Calculated properties

Formula  Case  Theory  Remark  log10(reaction probability per collision from the gas) at 300 °C, site blocking by the layer ignored
chlorine transfer to the surface (Ti(CH3)Cl3* → Ti(CH3)Cl2* + Cl*) on Si-terminated C54-TiSi2(111) with an initial H adatom density of 17.6 nm⁻²  1.36 nm² cell  harmonic transition-state theory on rev-vdW-DF2  this method missed its lab check on clean surfaces' barriers; the layer has a lower arrangement that the search missed; the barrier may be far too high, as the path may not begin at the reactant's lowest pose; the saddle has no imaginary mode on a rigid slab; the surface itself rearranges; the search may have missed a lower arrangement of the layer; may include a further rebuilding of the surface; may be too fast, as any rise to the separated fragments isn't counted  -8.6